| Compound | Space group | Case | Theory | Remark | Result |
|---|---|---|---|---|---|
| S on O's site near the interface of amorphous HfO2 on monolayer MoS2 | - | 0.9 Å into the amorphous HfO2 from interface 2, at a site bonded to 3 Hf | HSE06+D3(BJ) | one site in one model; a metastable level; includes a wider rearrangement of the stack; this method missed its lab check | transition level above valence band of monolayer MoS2 (+1/0) 0.94 eV; transition level below conduction band of monolayer MoS2 (+1/0) 1.18 eV; transition level above valence band of amorphous HfO2 (+1/0) 1.85 eV; transition level below conduction band of amorphous HfO2 (+1/0) 3.70 eV |
| monoclinic P21/c ZrO2 doped with 12.5% Ti on the cation sites | - | coherent with the (111) plane of the polar phase at +2% biaxial strain, in its own most stable orientation, one SQS supercell (Zr28Ti4O64) | LDA | not checked against measurements; the polar phase is strongly distorted | energy relative to the polar Pca21 film -16.9 meV per formula unit |
| m-HfO2 | - | Lu_{Hf}–Cu_{i}, defect charge -1, electron spin 1/2, point symmetry ~C1 | HSE06 | this charge is never the stable one | net spin on all the Cu atoms 0.26 electrons; net spin on all the Hf atoms 0.38 electrons; net spin on all the Lu atoms 0.00 electrons; net spin on all the O atoms 0.36 electrons |
| bare CoSi2(111), ending in a Si-Co-Si trilayer | - | I atom (in I3Ti; bonded to Ti) of reacted TiI4 (split into I3Ti (on Co and Si) and I (on Co and Si)), coverage 0.91 per nm² | PBEsol ΔSCF on r²SCAN+rVV10 geometries | its lab check passed, but had no case like this; other products may be lower | core-level I 3d5/2 binding energy (from the Fermi level, calibrated to one measured line) 618.76 eV |
| aqueous cleavage of the Si-B bond of SiF3-BH3⁻ (a cluster model of boron-doped silicon) by water | - | associative mechanism, in pure water, 3 extra water molecules treated explicitly | ωB97M-V/C-PCM//B3LYP-D4 | this method missed its lab check | Gibbs energy of the reactant complex relative to the separated reactants (25 °C) 30.3 kJ/mol; Gibbs energy of the first transition state relative to the separated reactants (Si-O forms and 2 H transfers, 25 °C) 133.5 kJ/mol; Gibbs energy of the first intermediate relative to the separated reactants (adduct, 25 °C) 112.3 kJ/mol; Gibbs energy of the second transition state relative to the separated reactants (H transfer, 25 °C) 143.8 kJ/mol; Gibbs energy of the second intermediate relative to the separated reactants (adduct, 25 °C) 3.5 kJ/mol; Gibbs energy of the third transition state relative to the separated reactants (Si-B breaks, 25 °C) 24.0 kJ/mol |
| SnS2 | P-3m1 | 1T, tensile strain along [10-10] with all other stresses allowed to relax | r²SCAN+rVV10 | past the first instability in r2SCAN+rVV10 | transverse strain (along [-12-10], at 15% tensile strain) -1.9 %; transverse strain (along [-12-10], at 17.5% tensile strain) -2.1 %; transverse strain (along [-12-10], at 18.8% tensile strain) -2.2 %; transverse strain (along [-12-10], at 20% tensile strain) -2.4 % |
| interface-adjacent O vacancy for o-Hf0.5Zr0.5O2(100) on a-Al2O3 | - | distance to interface 1 = 3.4 Å, in a-Al2O3, Al coordination number 3 | HISS | one site in one model; a metastable level in HSE06; the defect moves or rebonds away from this site; a lower structure may be missing; the same calculation in HSE06 missed its lab check | transition level above valence band of orthorhombic Hf0.5Zr0.5O2 (+2/+1) 6.20 eV |
| NiSi | Pnma | C_Ni–H_i pair (with C off-center), MnP prototype, 96 atoms in the defect-free supercell | r2SCAN | not checked against measurements; may include binding to the vacancy beside C; the interaction reaches far, so further shells and periodic images may matter; only an order of magnitude, with no vibrational entropy | log10 of the equilibrium pairing constant (the pairs' concentration over the product of the lone atoms', all per host atom, in dilute solution at 100 °C) 12.9; log10 of the equilibrium pairing constant (the pairs' concentration over the product of the lone atoms', all per host atom, in dilute solution at 400 °C) 7.3 |
| gallium zinc oxide (amorphous, 1 Ga per 2 Zn) | - | O atom (bonded to 2 Ga and 1 Zn at 1.85 to 1.99 Å), defect-free quenched configuration #7 | LAK on r²SCAN geometries | such values missed their lab check; a learned potential made the glass | quadrupole coupling C_Q of ¹⁷O 5.38 MHz |
| RhSi | Pnma | self-supporting film (orientation (001), thickness 1.91 nm), 24-atomic-layer slab, Si-terminated on both sides, unrelaxed spacing of 0.93 Å to the subsurface Rh layer | r2SCAN | this method missed its lab check on elements' work functions | work function 4.80 eV |
| 5-coordinate surface site on α-AlF3(01-12) | - | ligand transfer F* + HBr → Br* + HF, which hands Br to a top Al atom (originally bonded to 5 F), 1.92 nm^2 surface supercell | r²SCAN+rVV10 | the ligand ends on another atom | zero-point correction to the reaction energy (from the separated reactants to the separated products) 0.04 eV |
| the gas-phase protolysis TaCp(CO)4 + N2H4 → Ta(NH2NH)(CO)4 + CpH | - | - | ωB97X-D3(BJ) | - | Ta-C distance (reacting bond in the first reactant) 2.39 Å; Ta-C Mayer bond order (reacting bond in the first reactant) 1.89; Hirshfeld charge on the Ta in the first reactant 0.17 e; H-N distance (reacting bond in the second reactant) 1.02 Å; H-N Mayer bond order (reacting bond in the second reactant) 0.99 |
| polar orthorhombic (Pca21) HfO2 with Ba on 3.12% of the cation sites and Ta on 6.25% of the cation sites | - | stress-free, one quasi-random Hf29Ta2BaO64 cell, single domain, axis 1 the long one and 3 along the polarization as counted from fluorite | PBEsol | not checked against measurements | elastic constant C44 86 GPa; elastic constant C55 86 GPa; elastic constant C66 124 GPa |
| the reaction Si3H8* → SiH3SiH2* + SiH3* on Si-terminated PtSi(011) (axes b < a < c) precovered with 3.8 CH3 per nm² | - | 1.58 nm² cell | RPBE//rev-vdW-DF2 | - | reverse activation barrier from the separately adsorbed products 2.15 eV; energy of the transition state relative to the gas-phase reactant 1.26 eV; energy of the transition state less that on the clean surface, both relative to the gas 0.12 eV |
| the aqueous oxidation of the Si-Ge bond of Si(GeH3)(OH)F-GeH3 (a cluster model of SiGe) by H2O2 | - | 3 further explicit waters, etchant at 1 mol/L, multistep oxidation | PBE0-D3(BJ)/SMD//B3LYP-D4 | this method missed its lab check; in ωB97M-V/SMD it lies below a neighboring minimum, so is no barrier from that side | Gibbs energy of the first transition state relative to the separated reactants (Si-O forms and H transfer, 25 °C) 41.6 kJ/mol |
| β-Si3N4 | P63/m | Se on N's site, charge +2, spin 1/2, on the N site with 3 Si at a mean 1.73 Å, about C3h symmetry, nucleus: N with 3 Si at 1.78 Å, 2.75 Å from the atom with the most spin, mean of 2 alike | HSE06 | - | net p spin on the atom (in its PAW sphere) 0.132 electrons |
| amorphous mixed oxide of indium, gallium and zinc in the atomic proportions 1:1:2 | - | Ga atom (bonded to 4 O; 3.84 Å from the defect) at an O vacancy (charge +2; the missing O was bonded to 4 Zn; nearest metals Zn at 2.2 Å, Zn at 2.5 Å, Zn at 2.6 Å, Ga at 3.3 Å and Ga at 3.6 Å) | HSE06 on r²SCAN geometries | such values missed their lab check; a learned potential made the glass | quadrupole coupling C_Q of ⁷¹Ga -13.2 MHz |
| zinc-blende ZnS | F-43m | Mn_{Zn} defect, dopant-favourable growth limit, (Δμ_Mn, Δμ_Zn) = (-2.27, -1.85) eV with respect to the elements | r²SCAN with HSE06 band edges | not checked against measurements | formation energy with Fermi level at valence band top (charge 0) 0.14 eV; formation energy with Fermi level at valence band top (charge -1) 4.20 eV; formation energy with Fermi level in mid gap 0.14 eV |
| a single Ag adatom on monolayer MoS2 under 3% of biaxial tension | - | - | r²SCAN+rVV10 | - | distance to the nearest S atom (at its lowest site) 2.60 Å; height above the clean surface's outermost atom (at its lowest site) 1.77 Å; Bader charge (at its lowest site) 0.44 e; magnitude of its Hirshfeld spin moment (at its lowest site) 0.19 μB |
| amorphous SiO2 with 4.1 OH per nm² | - | etch step (*O)2SiF2 + HF(g) + NH3(g) → (*O)SiF3 + *OH + NH3(g) (HF breaking the Si-O back bond, with NH3 as the proton's relay; once the site has reacted with 1 HF), at a site where one Si atom starts bonded to F at 1.57, F at 1.57, O at 1.61, O at 1.61 Å, 1.45 nm² cell | ωB97M-V//r²SCAN+rVV10 | r2SCAN+rVV10 missed its lab check on barriers; one patch of a glass that a learned potential made; one site of one small amorphous model; the surface is metastable, as it has a lower form | activation barrier (from the adsorbed state) 0.56 eV; transition-state energy (relative to the separated reactants) -0.88 eV; reverse barrier (from an intermediate) 0.32 eV |
| O vacancy decorated with NH near the interface of amorphous ZrO2 on amorphous Al2O3 | - | in the amorphous Al2O3, 0.1 Å away from interface 1 | r2SCAN | one site in one model; includes a wider rearrangement of the stack; a lower structure may be missing; not checked against measurements | passivation reaction energy (negative if exothermic) exchanging atoms with N2 molecules and H2 molecules (Fermi level at mid-gap of amorphous ZrO2) -0.92 eV; passivation reaction energy (negative if exothermic) from NH3, releasing H2 (Fermi level at mid-gap of amorphous ZrO2) 0.07 eV |
| Al | Fm-3m | randomly distributed S_Al substitutional defects, defect-to-lattice-site ratio 2.9:100 | r²SCAN on PBEsol geometries | many defects may have changed form on relaxing | rough share of the projected density of states at the Fermi level (on Al) 95 %; rough share of the projected density of states at the Fermi level (on S) 5 % |
| diffusion of Sc along the fcc Rh Σ5 (310)[001] symmetric tilt GB | - | - | PBEsol | the same calculation in r2SCAN missed its lab check | energy of the substitutional Sc above the most stable state of Sc there 0.00 eV; energy of the pair of substitutional Sc and a vacancy on Rh sites above the most stable state of Sc there 1.30 eV; energy of the Sc interstitial or interstitialcy above the most stable state of Sc there 1.00 eV |
| H-terminated diamond(111), with one H on each top C atom | - | ordered monolayer of the alkene C8H8 (C-H* + R-CH=CH2 → C-CH2CH2R*, R = phenyl) | rev-vdW-DF2 | this kind of calculation missed its lab check | packing density with the lowest energy per molecule (out of 3.65, 4.56 and 5.21) 4.56 molecules/nm² |
| Ga vacancy near the interface of SiO2 on the polar faces of Al0.25Ga0.75N | - | 5.8 Å into the Al0.25Ga0.75N from interface 1, the metal face, (0001), of Al0.25Ga0.75N against SiO2, site bonded to 4 N | HSE06 | one site in one model; the defect moves or rebonds away from this site; not converged with the cell's size; a broken-symmetry spin state; this method missed its lab check | transition level above valence band of Al0.25Ga0.75N (+2/0) 1.04 eV; transition level below conduction band of Al0.25Ga0.75N (+2/0) 2.68 eV; transition level above valence band of amorphous SiO2 (+2/0) 1.93 eV; transition level below conduction band of amorphous SiO2 (+2/0) 5.54 eV |
| AuAl2 | Fm-3m | freestanding 0.59-nm-diameter nanowire oriented along the [100] direction, 9-atom Al6Au3 repeat unit | PBEsol + non-self-consistent spin-orbit coupling on rescaled r²SCAN geometries | partly reconstructed from the ideal cut; run without spin, though it may be magnetic | density of states at the Fermi level 0.941 states/(eV atom) |
| vapor-phase conversion of RuCl2(CO)2 into RuHCl2I(CO)2 via HI oxidative addition | - | - | PW6B95-D3(BJ)//ωB97X-D3(BJ) | the same calculation in ωB97M-V missed its lab check on transition metals' reaction enthalpies | reaction enthalpy at 298 K 16.1 kJ/mol |
| decomposition of SiH2Br* to SiHBr* and H* on the Sc/Si-terminated (010) surface of ScSi indexed with c < a < b | - | - | rev-vdW-DF2 | not checked against measurements; a bond is so stretched that an adsorbate may be little more than its pieces | reaction energy (each species adsorbed separately) 0.71 eV |
| solid Fe(C14H15)(C5Me5) (C14H15 has SMILES Cc1c2c(c(C)[c-]3cccc13)CCC2) | - | molecular solid crystallizing in P-1, primitive cell containing 2 formula units | rev-vdW-DF2 | this method missed its lab check on differences between like compounds; probably too high, as the crystal has no thermal expansion or disorder | sublimation entropy at 298 K and 1 bar 240 J/(mol K) |
| indium gallium oxide (amorphous, 1 In per 1 Ga) | - | O atom (bonded to 2 In and 1 Ga; 3.06 Å from the defect) at an O vacancy (charge +2; the missing O was bonded to 3 Ga; nearest metals Ga at 2.0 Å, Ga at 2.2 Å, Ga at 2.3 Å, Ga at 3.2 Å and In at 3.5 Å) | r2SCAN | not checked against measurements; a learned potential made the glass; without the cell's charged background, about 0.2 eV higher per unit of positive charge; with the core hole its sign may differ | initial-state O 1s binding-energy shift (relative to its element's mean in the defect-free film) -0.27 eV; initial-state O 1s binding-energy shift (relative to the same atom without the defect) 0.10 eV |
| ScN | Fm-3m | under uniaxial tension along [110], all other stress components relaxed | r2SCAN | past the first instability in r2SCAN | distance between the Sc-N neighbours that the load stretches most (at 22.5% tensile strain) 2.521 Å; distance between the Sc-N neighbours that the load stretches most (at 25% tensile strain) 2.555 Å; distance between the Sc-N neighbours that the load stretches most (at 27.5% tensile strain) 2.590 Å; distance between the Sc-N neighbours that the load stretches most (at 30% tensile strain) 2.626 Å; distance between the Sc-N neighbours that the load stretches most (at 32.5% tensile strain) 2.662 Å; distance between the Sc-N neighbours that the load stretches most (at 35% tensile strain) 2.698 Å |
| Ti_Ru substitutional defect in amorphous Ru50Ti50 | - | averaged over sites | r2SCAN | not checked against measurements; a learned potential made the glass; only 2 sites gave a value; sites were chosen for an easy hop of the host's atom | binding energy to a neighbouring Ru vacancy (positive if they attract) -0.43 eV; barrier to hop into a neighbouring Ru vacancy 0.56 eV |